crystal  symmetry  system  theory  remark  result
Cu2O(100) model of the Cu native oxide, with 5.6 bridging OH sites per nm²  -  reaction [C2H3O2]* + MoCl5 → Cl* + [C2H3O2]MoCl4* at a full inhibitor layer of acetic acid (bound by AcOH + OH* → C2H3O2* + H2O; 5.6 per nm²), less one molecule per cell,, 1.43 nm² surface unit cell, gas-phase pressure of 10 Pa  transition-state theory on optB88-vdW//r²SCAN+rVV10  not checked against measurements; from a constrained structure, not a true saddle; the constraint may raise the top; with estimated vibrations  log10 of the rate constant of the reaction from the adsorbed state in s⁻¹ (400 °C) 9.7
V3Ta2Si  P6_3/mmc  relaxed using the r2SCAN functional  r²SCAN + Boltzmann transport with a constant relaxation time  this method missed its lab check on Hall coefficients for a constant mean free path  ordinary weak-field Hall coefficient at 295 K (negative if electron-like) (field along a) 3.85 ×10⁻¹⁰ m³/C; ordinary weak-field Hall coefficient at 295 K (negative if electron-like) (field along c) -0.694 ×10⁻¹⁰ m³/C; ordinary weak-field Hall coefficient at 295 K (negative if electron-like) (averaged over directions) 2.34 ×10⁻¹⁰ m³/C
Mo(110) clean surface  -  reaction NMe2* + H* → HNMe2 (ligand's removal by adsorbed hydrogen; following HNMe2 → NMe2* + H*), surface supercell of 1.12 nm²  r²SCAN+rVV10  -  Bader charge of the reacting N atom at the transition state -1.08 e; Bader charge of the reacting H atom at the transition state 0.01 e
Zn at the coincidence interface of Cu(111) with β-Si3N4(0001)  -  substituting on the most open Cu site, one solute atom per 0.50 nm², matched at 9:1 surface cells, rotated by 0°, Si3N4 strained by -0.3% and -0.3%  DFT-r2SCAN  not checked against measurements; an idealized interface, with no sites tried inside the Si3N4  segregation energy from a substitutional site in bulk Cu (negative if bound) -0.11 eV
elementary step SiI2N(C(CH3)(NCH3))(CH3)* → SiI2* + Me-amd* on NiSi(111) with mixed Ni/Si termination  -  Me-amd: N,N'-dimethylacetamidinate  harmonic transition-state theory on r²SCAN+rVV10//rev-vdW-DF2  the same calculation in rev-vdW-DF2 missed its lab check on barriers; the surface itself rearranges; a bond is so stretched that an adsorbate may be little more than its pieces; only an estimate, as no saddle converged  log10 of the backward rate constant in s⁻¹ (300 °C, per site at unit coverages) 1.3
amorphous mixed oxide of indium, gallium and zinc in the atomic proportions 1:1:2  -  Ga atom (bonded to 4 O; 3.45 Å from the defect) at an O vacancy holding two H (charge +2; as one H on metal and a hydroxyl; the missing O was bonded to 2 In and 2 Zn; nearest metals Zn at 1.8 Å, In at 2.1 Å, In at 2.4 Å, Zn at 3.0 Å and Ga at 3.4 Å)  HSE06 on r²SCAN geometries  such values missed their lab check; a learned potential made the glass  quadrupole coupling C_Q of ⁷¹Ga 16.3 MHz
bare Ru(0001)  -  reaction Ru(EtCp)2 → C14H17Ru* + H* (by C-H scission; Ru(EtCp)2 = bis(ethylcyclopentadienyl)ruthenium) at a full inhibitor layer of bis(dimethylamino)dimethylsilane (bound by SiMe2(NMe2)2 → SiC6H17N2* + ½ H2; 1.9 per nm²), 1.57 nm² cell, gas at 10 Pa  transition-state theory on optB88-vdW//r²SCAN+rVV10  not checked against measurements; an unconfirmed saddle; assumes that the H is carried off; the inhibitors move aside, over an unknown barrier; with estimated vibrations  log10 of the net rate per site in s⁻¹, ignoring competing reactions (150 °C) 0.1; log10 of the net rate per site in s⁻¹, ignoring competing reactions (250 °C) -0.3; log10 of the net rate per site in s⁻¹, ignoring competing reactions (350 °C) -0.4
pentatitanium trisilicide  P6_3/mcm  Ag interstitial (Ag(i))  RPBE on r²SCAN geometries  not checked against measurements; it pushes an atom of Si off its site  solution energy (against bulk Ag) 2.36 eV
C3≡Si• dangling bond near the SiO2/4H-SiC(11-20) interface  -  0.8 Å into the 4H-SiC from interface 2, total charge +1, reaction: Si-H + H in a bond of the channel → bare Si + H2  DFT-HSE06  one path at one site in one model; an end point may not be fully relaxed; a higher saddle may be missing; more than one step, with one saddle converged; this method missed its lab check  reverse barrier 1.16 eV
bare W(110) surface  -  ordered monolayer of the alcohol C18H38O (R-OH → RO* + ½ H2, R = octadecyl), surface density 4.04 molecules per nm², 2 in each cell  BEEF-vdW on rev-vdW-DF2 geometries  this kind of calculation missed its lab check; such changes were mostly too negative  change in work function on coating -2.10 eV
c-silicon  -  substitutional Ce atom (Ce(Si))  DFT-HSE06  not converged with the cell's size; a charge may not be stable; not checked against measurements  zero phonon line (hole capture at charge 0) 0.61 eV
OH-terminated α-cristobalite SiO2(101), 4.9 single SiOH/nm²  -  reaction B-O-H* + HfCl4 → B-O-HfCl3* + HCl (next cycle's ligand exchange; following O-H* + BCl3 → O-BCl2* + HCl and then O-BCl2* + H2O → O-BCl(OH)* + HCl and then O-BCl(OH)* + H2O → O-B(OH)2* + HCl; the grafted B is bonded to one O of the surface), surface supercell of 1.63 nm²  transition-state theory on r²SCAN+rVV10  this method missed its lab check on barriers; the products lie above the transition state  log10 of the rate of crossing the barrier in s⁻¹ (from the gas at 1 Torr, per free site, 400 °C) 4.1; log10 of the rate constant of crossing the barrier in s⁻¹ (from the adsorbed state, 100 °C) 5.4; log10 of the rate constant of crossing the barrier in s⁻¹ (from the adsorbed state, 200 °C) 7.0; log10 of the rate constant of crossing the barrier in s⁻¹ (from the adsorbed state, 300 °C) 8.1; log10 of the rate constant of crossing the barrier in s⁻¹ (from the adsorbed state, 400 °C) 8.8
gas-phase ion-pair formation e⁻ + Zr(MeCp)2Me(OMe) → Zr(MeCp)2(OMe)⁺ + CH3⁻ + e⁻  -  -  B2GP-PLYP-D3(BJ)//ωB97X-D3(BJ)  not checked against measurements  thermochemical threshold energy at 0 K 7.93 eV
interstitial oxygen in amorphous indium gallium zinc oxide (In:Ga:Zn = 1:3:2)  -  charge -2, as an oxide ion, with O bonded to Ga at 1.91 Å, Ga at 1.92 Å, Zn at 1.96 Å, Zn at 2.05 Å  DFT-r2SCAN  a learned potential made the glass  highest harmonic wavenumber of the defect's atoms, with the host held 614 cm-1; Bader charge of that O -1.31 e
cubic indium oxide  -  substitutional Pb impurity at the In site (Pb(In)), lowest-energy configuration for each charge state  DFT-HSE06  not checked against measurements  lowest principal value of the elastic dipole (positive if it expands the crystal) (charge +1, Fermi level at the valence band top) 2.5 eV; middle principal value of the elastic dipole (positive if it expands the crystal) (charge +1, Fermi level at the valence band top) 2.8 eV; highest principal value of the elastic dipole (positive if it expands the crystal) (charge +1, Fermi level at the valence band top) 3.4 eV
In2PdLa  Cmcm  r2SCAN-optimized geometry with lattice parameters a < c < b  DFT-PBEsol  -  mean Fermi velocity 3.76 ×10⁵ m/s